First-principles data

| crystal | case | theory | remark | longitudinal spring constant between hydrogen and its nearest silicon atom among the neighbors of its relaxed and initial positions [eV/Å²] | longitudinal force constant between H and the 2nd nearest of the Si atoms neighboring it or its starting site [eV/Å²] | H–Si bond-stretching force constant (3rd closest Si atom among the neighbours of H and of its original site) [eV/Å²] | longitudinal spring constant between hydrogen and its nearest carbon atom among the neighbors of its relaxed and initial positions [eV/Å²] | longitudinal spring constant between hydrogen and its 4th nearest silicon atom among the neighbors of its relaxed and initial positions [eV/Å²] |
|---|---|---|---|---|---|---|---|---|
| 4H-SiC | point defect H_C, 4H, C k site, -1 charge state, off-center H | DFT-HSE06 | from a small supercell, whose images affect the defect strongly; rough, as an atom is too loosely held to be harmonic | 9.8 | 1.8 | 1.0 | 2.4 | 0.7 |